LDA on r2SCAN+rVV10 geometries run on freestanding polar orthorhombic (Pmn2_1) HfO2 (011) slab with 5 cation layers, indexed on a 3.4 × 5.1 × 3.8 Å cell, at -3% biaxial strain, bare, faces named by its polarization as cut (remark: not checked against measurements) finished: relative energy of the identically strained bulk counterpart (unstrained monoclinic P21/c bulk taken as zero) = 138.7 meV per cation